Relaxed structures from a DFT study of interstitial H near the interface of ZrO2/SiO2 on Si(001)

They can include metastable forms and reference structures, such as a clean host or a free molecule. Learned potentials proposed many of the starting structures, and made any amorphous part.

A periodic cell (H5O130Si122Zr33, net moment 1 μB), relaxed in r2SCAN:
290
Lattice="10.8885 0 0 0 10.8885 0 1.0815 -0.3679 38.1182" pbc="T T T"
O 2.878 2.732 0.179
O 8.333 8.114 0.214
Si 4.056 3.858 0.335
Si 9.472 9.274 0.291
Si 2.017 7.057 0.407
Si 1.617 1.735 0.467
Si 7.2 6.986 0.512
Si 4.118 9.394 0.454
Si 7.525 1.796 0.611
Si 9.193 3.578 0.649
Si 0.253 8.153 1.572
Si 2.843 0.053 1.657
Si 5.691 2.78 1.697
Si 8.5 0.019 1.753
Si 8.309 5.393 1.816
Si 3.04 5.47 1.752
Si 5.647 8.203 1.78
Si 0.118 2.768 1.894
Si 4.287 1.379 3.018
Si 9.792 6.796 3.023
Si 1.542 9.531 3.035
Si 1.576 4.163 3.108
Si 7.049 9.576 3.086
Si 9.8 1.295 3.232
Si 6.943 4.11 3.194
Si 4.356 6.808 3.162
Si 5.644 0.028 4.424
Si 2.942 2.741 4.414
Si 2.925 8.19 4.423
Si 8.418 8.166 4.404
Si 8.364 2.709 4.476
Si 0.223 5.494 4.471
Si 0.271 10.836 4.532
Si 5.657 5.469 4.57
Si 1.621 1.372 5.827
Si 6.997 1.365 5.82
Si 4.265 4.081 5.84
Si 9.748 4.092 5.811
Si 1.579 6.845 5.818
Si 7.072 6.836 5.841
Si 4.299 9.542 5.802
Si 9.748 9.496 5.833
Si 2.965 0.017 7.199
Si 8.375 -0.005 7.152
Si 0.228 2.727 7.17
Si 5.651 2.729 7.177
Si 8.406 5.448 7.2
Si 2.921 5.47 7.172
Si 0.219 8.157 7.202
Si 5.675 8.189 7.176
Si 9.731 1.358 8.515
Si 1.575 4.112 8.532
Si 7.014 4.08 8.538
Si 4.308 6.805 8.531
Si 1.584 9.526 8.539
Si 7.041 9.544 8.544
Si 4.329 1.377 8.564
Si 9.758 6.804 8.577
Si 5.707 0.021 9.911
Si 11.07 -0.025 9.87
Si 8.361 2.702 9.892
Si 2.969 2.78 9.878
Si 5.662 5.442 9.902
Si 11.11 5.438 9.927
Si 2.964 8.175 9.897
Si 8.381 8.173 9.919
Si 1.577 1.374 11.116
Si 9.697 4.076 11.239
Si 4.367 9.529 11.241
Si 7.042 1.354 11.33
Si 4.332 4.1 11.316
Si 1.599 6.815 11.26
Si 7.003 6.811 11.265
Si 9.72 9.531 11.31
Si 2.979 0.077 12.448
Si 11.076 2.647 12.478
Si 2.979 5.509 12.649
Si 8.351 5.453 12.619
Si 11.124 8.167 12.623
Si 8.343 -0.045 12.74
Si 5.691 2.722 12.703
Si 5.693 8.175 12.677
Si 1.547 4.031 13.755
Si 1.682 9.599 13.796
Si 4.295 1.301 13.976
Si 9.802 1.314 13.973
Si 9.748 6.804 13.973
Si 7.024 4.115 14.077
Si 4.266 6.911 14.094
Si 7.016 9.474 14.201
Si 2.641 2.506 15.112
Si 10.957 5.175 15.117
Si 0.572 0.173 15.22
Si 8.744 2.961 15.229
Si 3.291 8.764 15.273
Si 5.109 10.391 15.29
Si 5.858 5.758 15.365
Si 8.256 7.835 15.5
O 1.581 1.383 15.653
O 9.863 4.074 15.717
O 7.071 6.757 15.808
H 0.867 5.803 16.192
O 3.078 3.316 16.45
O 8.189 2.182 16.552
O 11.218 10.239 16.621
H 5.384 -0.06 16.689
O 2.503 8.638 16.736
O 5.114 5.415 16.774
O 8.935 8.088 16.979
Si 1.3 9.348 17.596
O 6.495 3.565 17.919
Si 7.868 2.715 18.047
Si 2.605 3.355 18
O 10.053 5.892 17.997
O 1.08 3.95 18.107
Si 5.317 4.643 18.173
Si 9.802 7.48 18.223
O 11.238 8.226 18.268
O 9.237 3.46 18.542
O 2.7 1.869 18.603
O 3.835 4.191 18.681
Si 10.517 4.481 18.674
O 1.989 10.238 18.754
O 7.439 1.501 18.994
O 5.934 5.562 19.356
Si 2.108 0.742 19.59
O 8.999 7.691 19.642
O 0.612 1.266 19.959
O 6.683 10.049 19.962
Si 7.574 0.504 20.245
O 10.747 4.753 20.242
O 9.175 0.218 20.368
O 2.973 0.567 20.931
Si 6.384 5.173 20.867
Si 10.39 1.001 21.076
O 7.84 4.546 21.128
Si 9.216 7.974 21.233
Zr 5.985 8.788 21.31
O 5.317 4.115 21.512
O 10.425 8.916 21.528
O 6.353 6.638 21.58
O 7.175 1.139 21.664
O 3.304 5.698 21.822
O 10.007 2.385 21.896
Zr 9.751 4.448 21.866
O 4.135 8.197 21.986
O 7.874 8.573 22.038
O 9.349 6.59 22.125
O 2.856 3.127 22.228
O 1.543 7.606 22.241
Si 3.944 4.298 22.316
O 10.968 0.236 22.388
Si 3.019 7.132 22.481
O 5.409 10.243 22.592
Zr 3.174 1.051 22.885
Zr 0.68 9.193 23.149
O 11.306 4.796 23.204
O 2.555 9.92 23.345
Zr 7.59 6.62 23.38
O 5.018 1.957 23.502
Zr 6.638 0.827 23.555
O 1.523 1.785 23.804
Zr 10.396 1.509 24.011
O 3.93 4.471 23.994
O 8.856 4.871 24
O 6.468 5.005 23.959
O 8.403 2.021 24.06
O 3.339 7.154 24.149
O 5.888 7.6 24.13
Zr 4.433 9.18 24.161
Zr 1.859 3.765 24.254
O 11.449 7.829 24.75
Zr 10.437 6.004 24.802
O 10.6 10.582 24.828
O 8.713 7.466 24.851
O 6.209 10.137 24.942
O 3.711 0.367 25.058
Zr 7.515 3.611 25.141
Zr 5.041 5.945 25.117
O 10.924 3.102 25.332
O 6.559 1.691 25.59
Zr 4.47 2.317 25.591
O 1.374 5.48 25.57
O 2.629 3.05 26.077
O 5.6 4.063 26.148
Zr 2.119 7.341 26.106
O 3.697 8.801 26.09
O 6.675 6.331 26.48
O 8.536 9.803 26.604
O 9.763 6.024 26.697
O 3.748 6.064 26.661
Zr 6.717 -0.171 26.808
Zr 8.272 7.637 26.847
Zr 10.471 10.402 26.88
Zr 3.033 10.55 26.936
O 1.416 0.806 26.987
O 1.272 9.154 26.976
O 9.876 1.465 27.137
O 7.987 3.771 27.057
Zr 0.875 2.763 27.206
O 4.689 0.922 27.427
O 6.422 8.886 27.687
Zr 6.482 4.937 28.039
O 9.978 8.026 28.073
O 1.828 6.875 28.183
O 7.233 1.148 28.314
O 10.348 3.951 28.343
Zr 8.856 2.497 28.518
O 2.153 3.845 28.482
Zr 3.343 5.514 28.621
O 4.847 3.755 28.722
O 8.032 6.215 28.695
Zr 9.967 5.926 28.826
O 2.807 9.694 28.947
O 5.185 6.45 29.018
O 10.596 10.367 29.031
Zr 0.848 8.567 29.09
Zr 5.546 1.863 29.29
O 11.704 1.922 29.533
Zr 5.733 8.397 29.519
O 7.279 3.486 29.571
O 5.335 10.556 29.833
O 3.65 1.553 30.053
Zr 2.261 2.999 30.308
O 11.003 7.049 30.271
O 9.2 1.856 30.459
O 7.356 8.311 30.536
O 2.876 5.187 30.564
Zr 10.836 0.502 30.748
Zr 3.498 10.383 30.654
O 9.598 4.618 30.986
O 1.028 9.435 31.032
O 4.385 8.536 31.098
O 5.926 2.366 31.436
H 4.317 4.241 31.44
Zr 7.963 3.251 31.552
O 1.872 0.95 31.811
O 1.151 3.738 31.961
O 3.866 3.632 32.061
Si 7.667 8.487 32.106
Si 10.62 4.52 32.215
O 6.992 4.933 32.235
Zr 11.121 7.986 32.298
O 9.128 7.934 32.388
O 9.845 0.025 32.459
O 2.386 7.334 32.485
O 7.386 10.02 32.536
Si 4.993 2.582 32.729
Zr 2.482 5.357 32.664
O 11.223 5.902 32.799
O 7.88 1.767 32.89
O 6.49 7.636 32.931
O 3.205 9.947 32.919
Si 8.398 0.266 33.142
O 4.109 1.314 33.118
O 4.715 6.014 33.148
Si 2.659 0.556 33.187
Zr 4.1 8.076 33.178
O 9.837 3.623 33.343
Si 6.37 5.982 33.267
O 5.487 3.322 34.082
O 11.178 8.772 34.132
O 1.869 0.832 34.534
O 2.445 5.24 34.623
O 7.207 5.871 34.665
O 8.276 0.076 34.766
Si 10.005 3.47 34.996
O 3.428 7.656 35.026
O 11.533 2.94 35.358
O 9.257 7.495 35.435
O 8.816 2.52 35.508
O 9.628 4.942 35.539
O 3.5 2.56 35.554
Si 5.13 2.797 35.612
Si 10.749 8.173 35.562
O 6.214 1.567 35.737
Si 1.964 1.982 35.686
Si 8.476 6.095 35.674
Si 2.449 6.495 35.653
Si 7.834 1.25 35.787
O 11.827 7.018 35.913
O 5.465 3.807 36.845
O 10.807 9.243 36.813
O 1.892 1.259 37.133
O 2.868 5.912 37.109
O 7.825 6.048 37.162
O 8.165 0.775 37.284
H 10.763 3.635 37.442
H 5.848 9.6 37.362
O 4.12 7.89 38.089

A periodic cell (H5O130Si122Zr33, charge -1), relaxed in r2SCAN:
290
Lattice="10.8885 0 0 0 10.8885 0 1.0815 -0.3679 38.1182" pbc="T T T"
O 2.893 2.719 0.193
Si 4.064 3.855 0.289
Si 2.061 7.042 0.342
O 8.391 8.162 0.269
Si 9.545 9.31 0.341
Si 1.636 1.711 0.443
Si 4.16 9.395 0.433
Si 7.293 6.987 0.51
Si 7.559 1.807 0.586
Si 9.246 3.569 0.639
Si 2.881 0.046 1.645
Si 0.314 8.137 1.566
Si 5.719 2.791 1.664
Si 3.064 5.463 1.721
Si 5.689 8.188 1.748
Si 8.524 0.039 1.763
Si 8.375 5.388 1.82
Si 0.152 2.747 1.892
Si 4.322 1.383 2.996
Si 9.845 6.795 3.025
Si 1.586 9.523 3.027
Si 1.607 4.158 3.089
Si 4.384 6.802 3.132
Si 7.075 9.57 3.07
Si 9.825 1.301 3.241
Si 6.974 4.109 3.173
Si 5.669 0.024 4.408
Si 2.973 2.739 4.397
Si 2.963 8.183 4.412
Si 8.448 8.164 4.39
Si 8.386 2.714 4.473
Si 0.261 5.484 4.469
Si 5.683 5.467 4.547
Si 0.3 10.826 4.52
Si 1.645 1.371 5.811
Si 7.018 1.361 5.809
Si 4.292 4.081 5.824
Si 9.771 4.094 5.807
Si 1.612 6.842 5.809
Si 7.094 6.835 5.824
Si 4.325 9.541 5.792
Si 9.773 9.493 5.824
Si 8.397 -0.008 7.142
Si 2.984 0.014 7.187
Si 0.248 2.722 7.159
Si 5.669 2.726 7.165
Si 8.424 5.449 7.191
Si 2.947 5.466 7.164
Si 0.241 8.152 7.191
Si 5.698 8.186 7.165
Si 9.748 1.357 8.508
Si 1.593 4.11 8.521
Si 7.029 4.079 8.527
Si 4.327 6.806 8.523
Si 1.599 9.525 8.529
Si 7.059 9.543 8.534
Si 4.343 1.377 8.553
Si 9.774 6.804 8.567
Si 5.719 0.02 9.898
Si 11.083 -0.028 9.864
Si 8.373 2.701 9.883
Si 2.979 2.777 9.871
Si 5.675 5.439 9.896
Si 11.122 5.434 9.915
Si 2.976 8.173 9.888
Si 8.394 8.171 9.911
Si 1.583 1.376 11.112
Si 9.705 4.078 11.231
Si 1.606 6.812 11.25
Si 4.375 9.533 11.229
Si 7.048 1.353 11.321
Si 4.339 4.098 11.309
Si 7.013 6.809 11.259
Si 9.728 9.53 11.304
Si 2.987 0.079 12.44
Si 11.076 2.648 12.474
Si 8.357 5.45 12.616
Si 2.98 5.504 12.641
Si 11.127 8.16 12.615
Si 8.345 -0.047 12.732
Si 5.695 2.719 12.698
Si 5.696 8.175 12.663
Si 1.542 4.034 13.754
Si 1.684 9.598 13.779
Si 4.294 1.305 13.977
Si 9.793 1.318 13.969
Si 9.746 6.805 13.975
Si 7.025 4.112 14.075
Si 4.266 6.915 14.079
Si 7.011 9.474 14.191
Si 2.63 2.505 15.112
Si 10.949 5.172 15.121
Si 0.564 0.168 15.196
Si 8.733 2.955 15.244
Si 3.285 8.763 15.263
Si 5.105 10.39 15.285
Si 5.85 5.758 15.353
Si 8.245 7.838 15.496
O 1.576 1.371 15.643
O 9.857 4.069 15.72
O 7.064 6.755 15.803
H 0.854 5.801 16.2
O 3.042 3.317 16.455
O 8.175 2.18 16.569
O 11.196 10.225 16.588
H 5.385 -0.069 16.685
O 5.086 5.414 16.749
O 2.486 8.633 16.72
O 8.911 8.11 16.975
Si 1.278 9.346 17.572
O 6.46 3.569 17.899
Si 2.564 3.379 18.004
O 10.008 5.917 18.005
Si 7.837 2.729 18.061
O 1.043 3.985 18.107
Si 5.289 4.656 18.159
Si 9.77 7.507 18.23
O 11.217 8.233 18.257
O 9.203 3.484 18.541
O 2.631 1.898 18.62
O 3.805 4.207 18.67
Si 10.479 4.509 18.686
O 1.96 10.257 18.715
O 7.404 1.536 19.033
O 5.912 5.587 19.322
Si 2.034 0.747 19.573
O 8.972 7.752 19.641
O 11.414 1.231 19.941
O 6.585 10.112 20.025
O 10.71 4.774 20.249
Si 7.481 0.564 20.315
O 9.074 0.252 20.472
Si 6.345 5.216 20.846
O 2.911 0.561 20.907
Si 10.338 1.017 21.109
O 7.792 4.558 21.093
Si 9.16 8.017 21.242
Zr 5.916 8.839 21.381
O 5.254 4.169 21.471
O 6.327 6.684 21.544
O 10.359 8.962 21.566
O 7.035 1.216 21.713
O 3.212 5.755 21.711
O 9.979 2.415 21.909
Zr 9.686 4.471 21.869
O 4.06 8.234 21.873
O 9.285 6.613 22.096
O 7.827 8.616 22.057
O 2.836 3.135 22.193
Si 3.862 4.367 22.239
O 1.481 7.653 22.228
O 10.969 0.272 22.404
Si 2.964 7.179 22.427
O 5.261 10.338 22.646
Zr 3.142 1.021 22.838
O 11.261 4.813 23.191
Zr 11.514 9.212 23.185
Zr 7.55 6.66 23.383
O 2.516 9.946 23.356
Zr 6.539 0.868 23.629
O 4.86 1.985 23.689
O 1.564 1.799 23.79
O 3.817 4.604 23.889
O 6.429 5.035 23.887
Zr 10.383 1.527 24.048
O 8.819 4.878 23.979
O 8.367 2.006 24.073
O 3.304 7.213 24.092
O 5.839 7.655 24.073
Zr 1.819 3.82 24.212
Zr 4.371 9.221 24.238
Zr 10.379 6.009 24.829
O 11.413 7.821 24.757
O 10.584 10.599 24.834
O 8.69 7.467 24.85
O 6.2 10.15 24.961
Zr 7.475 3.632 25.128
Zr 4.99 5.951 25.054
O 3.681 0.311 25.161
O 10.941 3.091 25.319
O 1.341 5.46 25.547
O 6.55 1.678 25.65
Zr 4.499 2.207 25.865
O 2.67 3.015 25.952
O 5.549 4.023 26.007
Zr 2.087 7.305 26.119
O 3.674 8.746 26.134
O 6.664 6.262 26.398
O 3.712 6.013 26.595
O 8.536 9.773 26.618
O 9.724 5.984 26.699
Zr 6.733 -0.236 26.879
Zr 8.24 7.598 26.872
Zr 10.454 10.412 26.926
O 1.426 0.784 26.976
O 7.962 3.747 27.027
O 1.232 9.121 26.985
Zr 2.974 10.446 27.046
O 9.876 1.47 27.145
Zr 0.877 2.73 27.239
O 4.676 0.842 27.463
O 6.415 8.797 27.654
Zr 6.449 4.891 27.997
O 9.93 7.958 28.101
O 1.829 6.841 28.156
O 7.232 1.119 28.323
O 2.243 3.683 28.401
O 10.353 3.939 28.354
O 4.864 3.599 28.51
Zr 8.853 2.478 28.581
Zr 3.303 5.432 28.595
O 7.951 6.213 28.666
Zr 9.899 5.89 28.894
O 5.162 6.333 28.968
O 2.756 9.637 28.995
O 10.56 10.338 29.017
Zr 11.682 8.517 29.127
Zr 5.544 1.836 29.369
O 11.699 1.864 29.499
Zr 5.785 8.286 29.546
O 7.236 3.473 29.55
O 5.382 10.463 29.805
O 3.656 1.468 30.028
O 11.001 6.97 30.253
Zr 2.263 2.94 30.359
O 2.692 5.077 30.433
O 9.179 1.862 30.466
O 7.472 8.366 30.454
Zr 3.575 10.285 30.7
Zr 10.847 0.494 30.776
O 9.398 4.682 30.956
O 4.42 8.409 31.026
O 0.921 9.408 31.025
O 5.753 2.513 31.408
Zr 7.787 3.301 31.595
O 1.894 0.87 31.819
O 0.903 3.696 31.779
Si 7.741 8.498 32.045
O 3.425 3.438 32.221
Si 10.459 4.534 32.158
H 4.123 6.032 32.195
O 6.905 4.926 32.343
O 9.197 7.988 32.382
Zr 11.192 7.988 32.392
O 9.848 0.124 32.49
Zr 2.338 5.256 32.547
O 2.266 7.291 32.492
O 7.42 10.017 32.503
Si 4.735 2.642 32.689
O 7.767 1.764 32.848
O 11.093 5.877 32.774
O 6.604 7.567 32.781
O 3.24 9.807 32.814
Si 8.371 0.3 33.121
O 4.206 1.155 33.074
Si 2.743 0.414 33.168
Zr 4.155 7.717 33.166
O 9.744 3.651 33.348
Si 6.61 6.032 33.482
O 5.382 3.319 34.023
O 5.197 6.217 34.178
O 11.268 8.849 34.195
O 1.974 0.685 34.539
O 2.443 5.315 34.531
O 7.793 5.831 34.548
O 8.282 0.137 34.75
Si 10.072 3.458 34.971
O 3.308 7.788 34.997
O 11.563 2.804 35.27
O 8.829 2.594 35.529
Si 1.996 1.876 35.64
O 3.5 2.512 35.564
Si 5.114 2.823 35.553
O 9.966 4.926 35.641
Si 2.492 6.531 35.602
O 9.435 7.564 35.572
Si 10.905 8.263 35.638
O 6.239 1.634 35.733
Si 8.822 6.089 35.733
Si 7.847 1.312 35.767
O 11.904 7.063 36.034
O 5.436 3.823 36.814
O 10.932 9.333 36.895
O 2.968 5.901 37.044
O 1.905 1.214 37.128
O 8.031 5.993 37.159
O 8.192 0.804 37.262
H 10.863 3.6 37.445
H 5.89 9.616 37.352
O 4.157 7.896 38.085

A periodic cell (H5O130Si122Zr33, charge +1), relaxed in r2SCAN:
290
Lattice="10.8885 0 0 0 10.8885 0 1.0815 -0.3679 38.1182" pbc="T T T"
O 2.862 2.753 0.142
O 8.32 8.131 0.194
Si 4.038 3.88 0.31
Si 9.459 9.291 0.296
Si 1.6 1.762 0.447
Si 1.998 7.064 0.417
Si 4.094 9.4 0.435
Si 7.196 6.998 0.514
Si 7.513 1.823 0.606
Si 9.184 3.6 0.632
Si 2.827 0.071 1.633
Si 0.239 8.171 1.574
Si 8.483 0.04 1.745
Si 5.674 2.804 1.681
Si 3.033 5.481 1.75
Si 8.305 5.41 1.812
Si 5.631 8.22 1.764
Si 0.107 2.79 1.881
Si 4.271 1.397 2.999
Si 9.78 6.815 3.022
Si 1.532 9.554 3.025
Si 1.564 4.179 3.101
Si 7.032 9.593 3.074
Si 9.789 1.316 3.22
Si 6.93 4.128 3.183
Si 4.348 6.825 3.154
Si 5.629 0.049 4.41
Si 2.93 2.757 4.403
Si 2.915 8.21 4.41
Si 8.403 8.187 4.396
Si 0.26 -0.031 4.521
Si 8.352 2.728 4.464
Si 0.214 5.512 4.466
Si 5.649 5.488 4.561
Si 1.61 1.392 5.817
Si 6.984 1.384 5.807
Si 4.254 4.1 5.828
Si 9.736 4.111 5.802
Si 1.57 6.867 5.808
Si 7.061 6.856 5.833
Si 9.737 9.518 5.821
Si 4.287 9.562 5.79
Si 8.364 0.017 7.14
Si 2.954 0.036 7.188
Si 0.216 2.748 7.16
Si 5.64 2.749 7.165
Si 2.912 5.491 7.16
Si 8.396 5.469 7.191
Si 0.208 8.179 7.19
Si 5.664 8.21 7.166
Si 9.72 1.379 8.504
Si 1.566 4.134 8.52
Si 7.002 4.1 8.527
Si 4.297 6.826 8.52
Si 1.573 9.546 8.529
Si 7.031 9.566 8.532
Si 4.319 1.396 8.552
Si 9.748 6.826 8.566
Si 5.698 0.041 9.899
Si 11.059 -0.003 9.859
Si 8.35 2.724 9.881
Si 2.959 2.801 9.864
Si 5.651 5.463 9.891
Si 11.102 5.461 9.914
Si 2.953 8.196 9.887
Si 8.371 8.196 9.906
Si 1.567 1.397 11.103
Si 9.689 4.101 11.225
Si 4.358 9.55 11.229
Si 7.031 1.375 11.318
Si 4.321 4.119 11.303
Si 1.589 6.836 11.251
Si 6.994 6.833 11.252
Si 9.709 9.554 11.299
Si 2.972 0.101 12.432
Si 11.066 2.672 12.464
Si 2.969 5.527 12.637
Si 8.346 5.48 12.605
Si 11.112 8.19 12.612
Si 8.333 -0.022 12.731
Si 5.681 2.743 12.69
Si 5.684 8.195 12.665
Si 1.533 4.053 13.747
Si 1.674 9.622 13.778
Si 4.285 1.323 13.965
Si 9.792 1.341 13.962
Si 9.737 6.832 13.969
Si 7.022 4.136 14.058
Si 4.261 6.924 14.082
Si 7.003 9.498 14.191
Si 2.628 2.525 15.097
Si 10.944 5.2 15.108
Si 0.565 0.199 15.196
Si 8.738 2.991 15.217
Si 3.282 8.776 15.247
Si 5.859 5.773 15.348
Si 5.093 10.409 15.278
Si 8.238 7.861 15.493
O 1.573 1.403 15.661
O 9.853 4.103 15.73
O 7.06 6.779 15.815
H 0.847 5.828 16.191
O 3.069 3.343 16.438
O 8.176 2.221 16.55
O 11.199 10.253 16.597
H 5.362 -0.048 16.682
O 2.484 8.635 16.713
O 5.133 5.399 16.765
O 8.904 8.119 16.99
Si 1.284 9.356 17.552
Si 7.873 2.73 18.048
Si 2.594 3.395 17.978
O 6.474 3.543 17.994
O 10.024 5.931 18.026
O 1.07 3.99 18.105
Si 5.312 4.651 18.17
Si 9.783 7.523 18.221
O 11.222 8.258 18.269
O 2.671 1.91 18.597
O 9.23 3.489 18.559
O 3.823 4.218 18.683
Si 10.508 4.513 18.66
O 1.979 10.253 18.712
O 7.511 1.491 19
O 5.927 5.587 19.352
Si 2.067 0.756 19.525
O 9.005 7.753 19.666
O 0.567 1.256 19.925
O 6.665 10.091 20.02
O 10.748 4.766 20.242
Si 7.552 0.553 20.29
O 9.133 0.23 20.536
O 2.944 0.571 20.877
Si 6.375 5.191 20.854
Si 10.411 1.015 21.105
O 7.832 4.563 21.144
Si 9.199 8.005 21.255
Zr 5.971 8.798 21.321
O 5.305 4.134 21.505
O 6.343 6.652 21.583
O 10.377 8.962 21.631
O 7.067 1.231 21.672
Zr 9.745 4.469 21.844
O 3.271 5.734 21.759
O 10.048 2.401 21.939
O 4.132 8.217 22.018
O 9.341 6.606 22.127
O 7.845 8.583 22.07
O 2.852 3.132 22.213
Si 3.913 4.336 22.263
O 1.536 7.637 22.267
O 11.1 0.282 22.39
Si 3.01 7.146 22.482
O 5.344 10.295 22.607
Zr 3.153 1.007 22.785
O 11.315 4.81 23.215
Zr 0.682 9.209 23.196
Zr 7.591 6.624 23.38
O 2.576 9.946 23.369
Zr 6.582 0.846 23.56
O 4.891 1.946 23.648
O 1.63 1.794 23.846
O 3.881 4.547 23.93
O 6.481 5.004 23.942
Zr 10.446 1.519 24.017
O 8.875 4.856 24.004
O 8.421 1.975 24.062
Zr 1.862 3.813 24.226
O 3.337 7.152 24.155
O 5.888 7.592 24.151
Zr 4.442 9.181 24.197
Zr 10.436 6.003 24.83
O 11.462 7.822 24.793
O 10.631 10.589 24.832
O 8.72 7.43 24.876
O 6.255 10.128 24.925
Zr 7.546 3.593 25.098
Zr 5.033 5.923 25.091
O 3.74 0.307 25.182
O 10.975 3.08 25.33
O 6.589 1.658 25.614
O 1.409 5.457 25.574
Zr 4.532 2.192 25.797
O 2.712 3.023 26.016
O 5.618 3.997 26.057
Zr 2.139 7.311 26.133
O 3.71 8.752 26.115
O 6.674 6.284 26.491
O 8.589 9.743 26.628
O 9.777 5.979 26.711
O 3.841 6.076 26.723
Zr 6.809 -0.208 26.807
Zr 8.302 7.568 26.887
Zr 10.514 10.383 26.909
O 1.467 0.764 27.002
O 8.01 3.708 27.026
O 1.296 9.109 27.021
Zr 3.053 10.458 27.021
O 9.919 1.435 27.15
Zr 0.904 2.706 27.221
O 4.72 0.892 27.472
O 6.409 8.874 27.688
Zr 6.547 4.829 27.957
O 9.975 7.949 28.134
O 1.804 6.786 28.17
O 7.258 1.112 28.325
O 10.382 3.903 28.334
O 2.199 3.717 28.474
Zr 8.902 2.446 28.577
O 4.897 3.695 28.6
Zr 3.268 5.377 28.595
O 8.028 6.148 28.68
Zr 9.971 5.867 28.899
O 2.876 9.623 28.998
O 10.611 10.317 29.037
Zr 0.854 8.512 29.13
O 5.212 6.375 29.255
Zr 5.592 1.866 29.374
O 0.844 1.862 29.561
O 7.298 3.443 29.557
Zr 5.794 8.587 29.593
O 5.405 10.582 29.916
O 3.68 1.496 30.029
H 5.26 6.027 30.163
O 11.052 6.988 30.288
Zr 2.305 2.941 30.414
O 9.219 1.84 30.48
O 2.919 5.103 30.525
O 7.412 8.302 30.547
Zr 3.481 10.367 30.733
Zr 10.866 0.472 30.782
O 9.551 4.664 30.922
O 1.055 9.406 31.037
O 4.419 8.542 31.112
O 5.828 2.508 31.429
Zr 7.914 3.253 31.597
O 1.937 0.915 31.819
O 1.042 3.724 31.879
Si 7.72 8.442 32.138
Si 10.562 4.545 32.17
O 7.033 4.976 32.205
O 3.501 3.389 32.259
O 9.187 7.891 32.378
Zr 11.191 7.931 32.355
O 9.865 0.061 32.489
O 2.426 7.237 32.454
O 7.436 9.975 32.54
Si 4.826 2.606 32.718
Zr 2.524 5.203 32.68
O 7.812 1.721 32.835
O 11.219 5.869 32.812
O 6.52 7.604 32.93
O 3.136 9.865 32.925
O 4.25 1.124 33.091
Si 8.397 0.256 33.152
Si 2.726 0.517 33.219
O 4.733 5.97 33.151
Zr 4.069 8.004 33.214
O 9.741 3.644 33.278
Si 6.384 5.958 33.283
O 5.44 3.333 34.041
O 11.194 8.758 34.146
O 1.896 0.822 34.527
O 2.419 5.232 34.629
O 7.208 5.837 34.676
O 8.257 0.092 34.768
Si 9.974 3.476 34.945
O 3.397 7.629 35.041
O 11.502 2.928 35.268
O 9.24 7.502 35.42
O 8.775 2.541 35.451
O 3.478 2.576 35.512
O 9.639 4.951 35.497
Si 5.108 2.825 35.582
Si 10.732 8.172 35.582
O 6.191 1.594 35.718
Si 1.945 1.999 35.659
Si 8.481 6.09 35.678
Si 2.412 6.471 35.677
Si 7.804 1.274 35.781
O 11.795 7.002 35.925
O 5.438 3.836 36.814
O 10.799 9.254 36.81
O 1.859 1.304 37.113
O 2.837 5.896 37.126
O 7.84 6.036 37.162
O 8.154 0.813 37.271
H 5.819 9.598 37.335
H 10.742 3.642 37.413
O 4.097 7.891 38.07
